Calculated properties

| crystal | symmetry | case | functional | remark | average DOS within approximately ±0.2 eV of the Fermi level [states/eV per atom] | maximum spin magnetic moment on a single atom [μB] |
|---|---|---|---|---|---|---|
| Hf4ZrCo5 | P4/mmm | (110) surface, 8.8 Å film | r2SCAN | doubtful | 0.628 | 1.402 |